{"formula": "AgTaZn2", "sg": "P4/mmm, tetragonal", "xc": "r2SCAN meta-GGA", "orbital-resolved DOS at E_F for Ta 5d (eV⁻¹ per Ta atom)": 0.66, "orbital-resolved DOS at E_F for Ag 4d (eV⁻¹ per Ag atom)": 0.035, "orbital-resolved DOS at E_F for Zn 3d (eV⁻¹ per Zn atom)": 0.011}
{"formula": "BaC6", "sg": "P63/mmc, hexagonal", "xc": "r2SCAN meta-GGA", "orbital-resolved DOS at E_F for Ba 5d (eV⁻¹ per Ba atom)": 0.54, "orbital-resolved DOS at E_F for C 2p (eV⁻¹ per C atom)": 0.12}
{"formula": "In5Zr2", "sg": "P4/mbm, tetragonal", "xc": "r2SCAN meta-GGA", "orbital-resolved DOS at E_F for Zr 4d (eV⁻¹ per Zr atom)": 1.09, "orbital-resolved DOS at E_F for In 5s (eV⁻¹ per In atom)": 0.015, "orbital-resolved DOS at E_F for In 5p (eV⁻¹ per In atom)": 0.26}
{"formula": "antiperovskite Mn4N", "sg": "Pm-3m, cubic", "xc": "r2SCAN meta-GGA", "orbital-resolved DOS at E_F for Mn 3d (eV⁻¹ per Mn atom)": 0.46, "orbital-resolved DOS at E_F for N 2p (eV⁻¹ per N atom)": 0.045}
{"formula": "CaIrLa", "sg": "Pnma, orthorhombic", "xc": "r2SCAN meta-GGA", "orbital-resolved DOS at E_F for Ca 3d (eV⁻¹ per Ca atom)": 0.16, "orbital-resolved DOS at E_F for La 5d (eV⁻¹ per La atom)": 0.47, "orbital-resolved DOS at E_F for La 4f (eV⁻¹ per La atom)": 0.026, "orbital-resolved DOS at E_F for Ir 5d (eV⁻¹ per Ir atom)": 0.15}
{"formula": "AuCuSe3Te", "sg": "P21/m, monoclinic", "xc": "r2SCAN meta-GGA", "orbital-resolved DOS at E_F for Cu 3d (eV⁻¹ per Cu atom)": 0.015, "orbital-resolved DOS at E_F for Au 5d (eV⁻¹ per Au atom)": 0.009, "orbital-resolved DOS at E_F for Te 5s (eV⁻¹ per Te atom)": 0.00, "orbital-resolved DOS at E_F for Te 5p (eV⁻¹ per Te atom)": 0.029, "orbital-resolved DOS at E_F for Se 4p (eV⁻¹ per Se atom)": 0.015}
{"formula": "CaLaPdZn", "sg": "Amm2, orthorhombic", "xc": "r2SCAN meta-GGA", "orbital-resolved DOS at E_F for Ca 3d (eV⁻¹ per Ca atom)": 0.48, "orbital-resolved DOS at E_F for La 5d (eV⁻¹ per La atom)": 1.33, "orbital-resolved DOS at E_F for La 4f (eV⁻¹ per La atom)": 0.12, "orbital-resolved DOS at E_F for Pd 4d (eV⁻¹ per Pd atom)": 0.10, "orbital-resolved DOS at E_F for Zn 3d (eV⁻¹ per Zn atom)": 0.009}
{"formula": "Al2Au4Ba3Zn2", "sg": "P-3m1, trigonal", "xc": "r2SCAN meta-GGA", "orbital-resolved DOS at E_F for Ba 5d (eV⁻¹ per Ba atom)": 0.85, "orbital-resolved DOS at E_F for Au 5d (eV⁻¹ per Au atom)": 0.068, "orbital-resolved DOS at E_F for Zn 3d (eV⁻¹ per Zn atom)": 0.005, "orbital-resolved DOS at E_F for Al 3p (eV⁻¹ per Al atom)": 0.61}
{"formula": "Mg2NiPdRh2Zn2", "sg": "P-4m2, tetragonal", "xc": "r2SCAN meta-GGA", "orbital-resolved DOS at E_F for Ni 3d (eV⁻¹ per Ni atom)": 0.62, "orbital-resolved DOS at E_F for Rh 4d (eV⁻¹ per Rh atom)": 0.57, "orbital-resolved DOS at E_F for Pd 4d (eV⁻¹ per Pd atom)": 0.23, "orbital-resolved DOS at E_F for Zn 3d (eV⁻¹ per Zn atom)": 0.010}
{"formula": "Ga4Mg3Zn4", "sg": "Immm, orthorhombic", "xc": "r2SCAN meta-GGA", "orbital-resolved DOS at E_F for Zn 3d (eV⁻¹ per Zn atom)": 0.011, "orbital-resolved DOS at E_F for Ga 4s (eV⁻¹ per Ga atom)": 0.070, "orbital-resolved DOS at E_F for Ga 4p (eV⁻¹ per Ga atom)": 0.34}
{"formula": "CsTlPbBi2", "sg": "I-4m2", "xc": "r²SCAN+rVV10", "orbital-resolved DOS at E_F for Tl 6s (eV⁻¹ per Tl atom)": 0.054, "orbital-resolved DOS at E_F for Tl 6p (eV⁻¹ per Tl atom)": 0.14, "orbital-resolved DOS at E_F for Pb 6s (eV⁻¹ per Pb atom)": 0.090, "orbital-resolved DOS at E_F for Pb 6p (eV⁻¹ per Pb atom)": 0.33, "orbital-resolved DOS at E_F for Bi 6s (eV⁻¹ per Bi atom)": 0.037, "orbital-resolved DOS at E_F for Bi 6p (eV⁻¹ per Bi atom)": 0.32}
{"formula": "Al5Pt2Sr", "sg": "Immm, orthorhombic", "xc": "r2SCAN meta-GGA", "orbital-resolved DOS at E_F for Sr 4d (eV⁻¹ per Sr atom)": 0.24, "orbital-resolved DOS at E_F for Pt 5d (eV⁻¹ per Pt atom)": 0.16, "orbital-resolved DOS at E_F for Al 3p (eV⁻¹ per Al atom)": 0.26}
{"formula": "HfRh3Si2", "sg": "C2/m, monoclinic", "xc": "r2SCAN meta-GGA", "orbital-resolved DOS at E_F for Hf 5d (eV⁻¹ per Hf atom)": 0.68, "orbital-resolved DOS at E_F for Rh 4d (eV⁻¹ per Rh atom)": 0.44, "orbital-resolved DOS at E_F for Si 3p (eV⁻¹ per Si atom)": 0.27}
{"formula": "Al6Cu10Ga", "sg": "P-31m, trigonal", "xc": "r2SCAN meta-GGA", "orbital-resolved DOS at E_F for Cu 3d (eV⁻¹ per Cu atom)": 0.058, "orbital-resolved DOS at E_F for Ga 4s (eV⁻¹ per Ga atom)": 0.049, "orbital-resolved DOS at E_F for Ga 4p (eV⁻¹ per Ga atom)": 0.19, "orbital-resolved DOS at E_F for Al 3p (eV⁻¹ per Al atom)": 0.25}
{"formula": "AlCa2Zn7", "sg": "P-4m2, tetragonal", "xc": "r2SCAN meta-GGA", "orbital-resolved DOS at E_F for Ca 3d (eV⁻¹ per Ca atom)": 0.59, "orbital-resolved DOS at E_F for Zn 3d (eV⁻¹ per Zn atom)": 0.008, "orbital-resolved DOS at E_F for Al 3p (eV⁻¹ per Al atom)": 0.48}
{"formula": "CuSnZn", "sg": "F-43m, cubic", "xc": "r2SCAN meta-GGA", "orbital-resolved DOS at E_F for Cu 3d (eV⁻¹ per Cu atom)": 0.083, "orbital-resolved DOS at E_F for Zn 3d (eV⁻¹ per Zn atom)": 0.010, "orbital-resolved DOS at E_F for Sn 5s (eV⁻¹ per Sn atom)": 0.056, "orbital-resolved DOS at E_F for Sn 5p (eV⁻¹ per Sn atom)": 0.48}
{"formula": "Co2Ir", "sg": "Immm, orthorhombic", "xc": "r2SCAN meta-GGA", "orbital-resolved DOS at E_F for Co 3d (eV⁻¹ per Co atom)": 0.79, "orbital-resolved DOS at E_F for Ir 5d (eV⁻¹ per Ir atom)": 0.55}
{"formula": "CaAgO2", "sg": "C2/m", "xc": "r2SCAN meta-GGA", "orbital-resolved DOS at E_F for Ag 4d (eV⁻¹ per Ag atom)": 0.038, "orbital-resolved DOS at E_F for Ca 3d (eV⁻¹ per Ca atom)": 0.002, "orbital-resolved DOS at E_F for O 2p (eV⁻¹ per O atom)": 0.026}
{"formula": "Pd12TiV3", "sg": "P4/mmm, tetragonal", "xc": "r2SCAN meta-GGA", "orbital-resolved DOS at E_F for Ti 3d (eV⁻¹ per Ti atom)": 0.44, "orbital-resolved DOS at E_F for V 3d (eV⁻¹ per V atom)": 1.17, "orbital-resolved DOS at E_F for Pd 4d (eV⁻¹ per Pd atom)": 0.22}
{"formula": "Ba3Cu4Al4", "sg": "I-43m", "xc": "r2SCAN meta-GGA", "orbital-resolved DOS at E_F for Ba 5d (eV⁻¹ per Ba atom)": 1.68, "orbital-resolved DOS at E_F for Cu 3d (eV⁻¹ per Cu atom)": 0.15, "orbital-resolved DOS at E_F for Al 3p (eV⁻¹ per Al atom)": 1.07}
{"formula": "CuIn4", "sg": "P4/mmm, tetragonal", "xc": "r2SCAN meta-GGA", "orbital-resolved DOS at E_F for Cu 3d (eV⁻¹ per Cu atom)": 0.077, "orbital-resolved DOS at E_F for In 5s (eV⁻¹ per In atom)": 0.068, "orbital-resolved DOS at E_F for In 5p (eV⁻¹ per In atom)": 0.37}
{"formula": "K3PaTe6Ti2", "sg": "C2/m, monoclinic", "xc": "r²SCAN+rVV10", "orbital-resolved DOS at E_F for Pa 6d (eV⁻¹ per Pa atom)": 0.075, "orbital-resolved DOS at E_F for Pa 5f (eV⁻¹ per Pa atom)": 0.73, "orbital-resolved DOS at E_F for Ti 3d (eV⁻¹ per Ti atom)": 0.77, "orbital-resolved DOS at E_F for Te 5s (eV⁻¹ per Te atom)": 0.001, "orbital-resolved DOS at E_F for Te 5p (eV⁻¹ per Te atom)": 0.043}
{"formula": "Al4FeZr", "sg": "Pmma, orthorhombic", "xc": "r2SCAN meta-GGA", "orbital-resolved DOS at E_F for Zr 4d (eV⁻¹ per Zr atom)": 0.82, "orbital-resolved DOS at E_F for Fe 3d (eV⁻¹ per Fe atom)": 0.57, "orbital-resolved DOS at E_F for Al 3p (eV⁻¹ per Al atom)": 0.12}
{"formula": "Sn2Sr", "sg": "P63mc, hexagonal", "xc": "r2SCAN meta-GGA", "orbital-resolved DOS at E_F for Sr 4d (eV⁻¹ per Sr atom)": 0.035, "orbital-resolved DOS at E_F for Sn 5s (eV⁻¹ per Sn atom)": 0.022, "orbital-resolved DOS at E_F for Sn 5p (eV⁻¹ per Sn atom)": 0.051}